Simulation summary

alpha-Al2O3 [R-3c], point defect Cu_{i}, spin state with total moment 1 μB for defect charge 0 and 0 μB for defect charge -1, metastable form of the defect at charge 0 / DD-r²SCAN (remark: one charge is never the lowest (negative U); one vibration describes it poorly; such values missed their lab check) / mean number of phonons emitted (Huang–Rhys factor) on relaxing in charge state 0 from the charge -1 geometry: 62 / effective phonon energy at charge 0, 0/-1 configuration coordinate: 36 meV / mean number of phonons emitted (Huang–Rhys factor) on relaxing in charge state -1 from the charge 0 geometry: 40 / effective phonon energy at charge -1, 0/-1 configuration coordinate: 49 meV / FWHM at 0 K of the luminescence from hole capture by a centre of charge -1: 0.69 eV